4H-SiC (P63mc), Cl on C's site, 4H polytype, hexagonal (h) C site, charge +3 / r²SCAN + T-matrix (remark: not checked against measurements; the defect's scattering is probably a little low; a charged defect's resonance can depend on the cell's size) / ν_res, lowest resonant scattering frequency of phonons, sharp or broad, from phase shifts 7.1 THz
cubic diamond (carbon), substitutional scandium dopant, q = +1 / HSE06 (partly with r²SCAN force constants) + T-matrix (remark: not checked against measurements; rough, as its electronic state depends on the k-points) / ν_res, lowest resonant scattering frequency of phonons, sharp or broad, from phase shifts 4.3 THz